{"formula": "an O vacancy near the interface of amorphous Al2O3 on amorphous InGa3Zn2O8", "case": "1.9 Å into the amorphous Al2O3 from interface 2, total charge 0, reaction: the O vacancy + H2 → 2 H on its cations", "xc": "r2SCAN", "remark": "one path at one site in one model; only H's modes are counted, with one too many at the saddle; not checked against measurements", "ZPE correction to the forward barrier (H) [eV]": -0.110, "zero-point energy of the transition state minus that of the reactant state, with deuterium [eV]": -0.078, "zero-point vibrational energy correction to the reverse activation barrier, ordinary hydrogen (¹H) [eV]": -0.098, "ZPE(transition state) − ZPE(final state) for deuterium [eV]": -0.069, "reaction-energy shift from zero-point motion for ¹H [eV]": -0.012, "zero-point energy contribution to ΔE of reaction, with deuterium [eV]": -0.009}